Computed values

1. Au2 Mn1 Sn1 (Fm3̄m, No. 225): PBEsol+DMFT largest screened d-shell local moment in the paramagnetic phase 3.793 Bohr magnetons, maximum equal-time d-shell moment 3.876 Bohr magnetons
2. Ba1 C1 F1 (C2/m, No. 12), shear strain of +1.5% between the [100] and [010] directions: mBJ calculated band gap Eg 4.96 eV